Calculated properties

* monoclinic HfO2 (P21/c), nitrogen interstitial adjacent to a nitrogen interstitial (N_i–N_i), q = +1, S = 1/2, approximately C1 symmetry: DD-PBE0 on HSE06 geometries (remark: this charge is never the stable one) total spin population on the Hf atoms 0.05 electrons, total spin population on the N atoms 0.66 electrons, total spin population on the O atoms 0.29 electrons